Task: estimate the r²SCAN+SOC result for the (110) surface of ThCl4 (space group I41/a) (9.1 Å film).
Answer: calculated smallest direct gap 4.276 eV